Computed values

transition-state theory on optB88-vdW//r2SCAN+rVV10 predicts that the reaction O-[C5H15N2Si]* + Hf(NMe2)4 → O-Hf(NMe2)3* + [C5H15N2Si]NMe2 (Hf(NMe2)4 = tetrakis(dimethylamido)hafnium) at a full inhibitor layer of tris(dimethylamino)(methyl)silane (bound by SiMe(NMe2)3 + H* → SiC5H15N2* + C2H7N; 1.4 per nm²), less one molecule per cell, on OH-terminated amorphous SiO₂ (4.1 OH nm⁻²) (lateral cell area 1.45 nm², under 10 Pa of gas) (remark: not checked against measurements; one patch of a glass that a learned potential made; the slab has a lower form; with estimated vibrations) has a log10 of the net rate per site in s⁻¹, ignoring competing reactions (150 °C) of -14.8, a log10 of the net rate per site in s⁻¹, ignoring competing reactions (250 °C) of -11.1 and a log10 of the net rate per site in s⁻¹, ignoring competing reactions (350 °C) of -10.1.